Computed values

Cu2InS3 (Fdd2) by r2SCAN+rVV10 => density 4.79 g/cm³, energy above competing phases -5 meV/atom, cohesive energy 3.89 eV/atom, states at Fermi level 0.44 per eV per atom
BeZnSi2As4 (I-4) by r²SCAN => formation energy -0.28 eV/atom
Nb4CoSi (I422) by r²SCAN => density 7.98 g/cm³, cohesive energy 6.24 eV/atom, states at Fermi level 0.95 per eV per atom
orthorhombic Y2BeO4 (Pnma) by an optimally tuned hybrid (PBE-based) => tuned share of exact exchange at short range 27.9 %, spread of the Wannier function that it's tuned on 1.21 Å²
triclinic Li3Ni5O10 (P1) by Boltzmann equation in r2SCAN+U => share of the lattice thermal conductivity that is tunnelling between modes at 300 K by the Boltzmann equation in r2SCAN+U 7.10 %, mean width of the phonons, as a share of their frequency, at 300 K by the Boltzmann equation in r2SCAN+U 1.81 %
AgMgGaTe3 (C2221), temperature: 300 by r2SCAN+rVV10 => lattice thermal conductivity in its best direction at 300 K by the Boltzmann equation in r2SCAN 1.94 W/(m K), mean lattice thermal conductivity with one isotope of each element at 300 K by the Boltzmann equation in r2SCAN 1.73 W/(m K), share of the heat-carrying phonons' scattering that is by four-phonon collisions at 300 K by the Boltzmann equation in r2SCAN 22.3 %, free path beyond which half of the heat is carried at 300 K by the Boltzmann equation in r2SCAN 66.5 nm, lattice thermal conductivity along a at 300 K by the Boltzmann equation in r2SCAN 1.83 W/(m K), lattice thermal conductivity along b at 300 K by the Boltzmann equation in r2SCAN 1.38 W/(m K)
rhombohedral GeSb3S6 (R3) by r2SCAN+rVV10 => bulk modulus 20 GPa
tetragonal SrIr2In2(101) slab (I4/mmm) by r2SCAN+rVV10 => surface energy 1.28 J/m2
orthorhombic Sc6SbSe4 (Cmcm) by r2SCAN+rVV10 => ratio of the second-greatest to the greatest of the three principal plasma energies 0.90, share of sunlight that a flat surface absorbs 52 %, transmittance of daylight through a film 10 nm thick 53 %, plasmonic quality −ε1/ε2 at 633 nm 0.19, reflectance at 633 nm 43 %, contrast of the reflectance between polarisations at 633 nm 4 points
triclinic CdGe2O5 (P-1), element: O, site: O3 by BSE on r2SCAN => depth of the O K edge's first peak under the conduction band by the Bethe-Salpeter equation -1.5 eV, linear dichroism of the O K edge 2.57 Mb
orthorhombic MgTi5O11 (Pnma) by r²SCAN => net magnetic moment 0.00 μB/atom
CaGdHg2 (Fm-3m), (111) surface by r²SCAN => surface energy 0.88 J/m2
Cr3MnAl2 (P4mm) by r²SCAN => bulk modulus 94 GPa
tetragonal TaPt (P4/mmm) by r²SCAN => volume 16.1 Å³/atom
orthorhombic RbCuO2 (Cmcm) by r2SCAN+U => bulk modulus 38 GPa
orthorhombic NaGd2Se3 (Immm) by r²SCAN => bulk modulus 58 GPa
SrP3 (C2/m) by r²SCAN => shear modulus 30 GPa, Young's modulus 74 GPa
tetragonal CaCo2Si2 (I4/mmm) by linear response in r2SCAN => electron-phonon coupling λ 0.18
hexagonal Hf3N (P6_322) by r²SCAN => net magnetic moment 0.00 μB/atom
tetragonal Al2SiTe (I-42d) by AMSET without the carriers' screening of phonons (r2SCAN's bands fitted to HSE06's, with spin-orbit coupling) => share of polar phonons in the pure crystal's scattering of electrons at 600 K 88 %, ratio of the best axis's peak power factor with electrons at 600 K by AMSET to the worst axis's at that doping 2.0, peak power factor with electrons at 600 K by AMSET along the best axis 34.5 μW/(cm K²), conductivity with 10¹⁹ electrons per cm³ at 600 K by AMSET 88 S/cm, mobility with 10¹⁹ electrons per cm³ at 600 K by AMSET 55 cm²/(V s)
SrCaPrSbO6 (P-1), (1-10) surface by r²SCAN => surface energy 1.15 J/m2
ottemannite Sn2S3 by r2SCAN+rVV10 => density 4.66 g/cm³, energy above competing phases -2 meV/atom, cohesive energy 3.73 eV/atom; vs experimental value: density = 4.87 g/cm³ (ottemannite, synthetic)
A15 V3Pt(321) slab (Pm-3n) by r²SCAN => work function 4.05 eV
orthorhombic CaTi2N3 (Immm) by r²SCAN => volume 11.8 Å³/atom
rhombohedral CdIn4P4Se (R3m) by r2SCAN+rVV10 => density 4.94 g/cm³, energy above competing phases 11 meV/atom, cohesive energy 3.30 eV/atom
tetragonal ordered Mg0.5Hg0.5Sn0.5Si0.5P2(102) slab (I-4) by r²SCAN => surface energy 0.78 J/m2
orthorhombic InAl2P3 (Cmc2_1) by r²SCAN => bulk modulus 83 GPa
tetragonal S4N2 (P4_2nm) by r²SCAN => volume 21.1 Å³/atom
ScNi2 (Fd-3m) by r²SCAN => shear modulus 68 GPa, Young's modulus 178 GPa
rhombohedral Sr6CdZr(BO3)6 (R-3) by r2SCAN, from the elastic constants => longitudinal sound speed of a polycrystal 5.45 km/s, shear sound speed of a polycrystal 3.05 km/s, Debye temperature from the elastic constants 431 K
ScMn4Ga4Al4 (I4/mmm) by r²SCAN => shear modulus 67 GPa, Young's modulus 162 GPa
tetragonal ZnIn2GeN4(110) slab (I-42m) by r2SCAN+rVV10 => surface energy 1.88 J/m2